DFT results

1. interstitial hydrogen near the interface between Al<sub>2</sub>O<sub>3</sub> and Si(001), 0.5 Å into the amorphous Al2O3 from interface 1, the upper (001) face of Si against Al2O3, bonded to 1 O at charge +1, bonded to 1 Al at charge -1: DFT (r2SCAN) (remark: one site in one model; a metastable level in HSE06; its rebonding leaves an atom further out short of a bond; its depth differs with its charge; the same calculation in HSE06 missed its lab check) energy of the +1/0 charge transition level above the valence-band maximum of silicon 0.63 eV
2. regular Si-Si bond decorated with 2 H near the Si(001)/Si<sub>4</sub>O<sub>5</sub>N<sub>2</sub> interface, 0.1 Å into the amorphous Si4O5N2 from interface 2: DFT (r2SCAN) (remark: one site in one model; one charge is only metastable; the passivant doesn't stay bonded at the defect; the defect moves or rebonds away from this site; includes a wider rearrangement of the stack; the same calculation in HSE06 missed its lab check) energy of the +1/0 charge transition level above the valence-band maximum of silicon -1.13 eV
3. interstitial Si near the interface of HfO2/SiO2 on Si(001), 1.3 Å into the amorphous HfO2 from interface 2, the first interface of SiO2 with HfO2, bonded to 1 Hf + 3 O at charge +2, bonded to 3 O + 1 Si at charge 0: HISS (remark: one site in one model; one charge is only metastable; includes a wider rearrangement of the stack; its depth differs with its charge; the same calculation in HSE06 missed its lab check) energy of the +1/0 charge transition level above the valence-band maximum of silicon 1.50 eV
4. an N vacancy with added O near the interface of Si3N4 on Si(001), 0.3 Å into the amorphous Si3N4 from interface 1: HISS (remark: one site in one model; one charge is only metastable; the defect moves or rebonds away from this site; includes a wider rearrangement of the stack; the same calculation in HSE06 missed its lab check) energy of the 0/-1 charge transition level above the valence-band maximum of silicon 2.62 eV
5. interstitial oxygen near the interface between SiO<sub>2</sub> and Si(110), 1.2 Å into the Si from interface 2, bonded to 2 Si at charge 0, bonded to 2 Si at charge -2: hybrid DFT (HSE06) (remark: one site in one model; one charge is only metastable; its rebonding leaves an atom further out short of a bond; this method missed its lab check) energy of the 0/-2 charge transition level above the valence-band maximum of silicon 2.41 eV, E<sub>CBM</sub>(Si) − ε(0/-2) -1.28 eV, ε(0/-2) − E<sub>VBM</sub>, a-SiO<sub>2</sub> 6.01 eV, (0/-2) charge transition level below the CBM of amorphous SiO<sub>2</sub> 1.47 eV
6. O-substituted two-Si-backed N dangling bond in the interface region of Si<sub>2</sub>N<sub>2</sub>O on Si(001), 0.4 Å into the amorphous Si2N2O from interface 1: HISS (remark: one site in one model; one charge is only metastable; the same calculation in HSE06 missed its lab check) energy of the +2/0 charge transition level above the valence-band maximum of silicon -0.25 eV, energy of the +1/0 charge transition level above the valence-band maximum of silicon -1.18 eV
7. single Si vacancy in the near-interface region of HfO<sub>2</sub> on (001)-oriented Si, 3.0 Å into the Si from interface 2, the lower (001) face of Si against HfO2, at a site bonded to 4 Si: TASK (remark: one site in one model; one charge is only metastable; the same calculation in HSE06 missed its lab check) energy of the -1/-2 charge transition level above the valence-band maximum of silicon 1.09 eV
8. V_O near the interfaces of a Hf<sub>0.5</sub>Zr<sub>0.5</sub>O<sub>2</sub>/SiO<sub>2</sub> bilayer on Si(001), 3.6 Å into the amorphous Hf0.5Zr0.5O2 from interface 2, the first interface of SiO2 with Hf0.5Zr0.5O2, at a site bonded to 1 Hf + 3 Zr: hybrid DFT (HSE06) (remark: one site in one model; a metastable level; a nearby site is lower; a lower state of another sort isn't counted; this method missed its lab check) energy of the +1/0 charge transition level above the valence-band maximum of silicon 0.67 eV, E<sub>CBM</sub>(Si) − ε(+1/0) 0.45 eV, ε(+1/0) − E<sub>VBM</sub>, a-SiO<sub>2</sub> 4.15 eV, (+1/0) charge transition level below the CBM of amorphous SiO<sub>2</sub> 3.32 eV, ε(+1/0) − E<sub>VBM</sub>, a-Hf<sub>0.5</sub>Zr<sub>0.5</sub>O<sub>2</sub> 3.83 eV, (+1/0) charge transition level below the CBM of amorphous Hf<sub>0.5</sub>Zr<sub>0.5</sub>O<sub>2</sub> 1.48 eV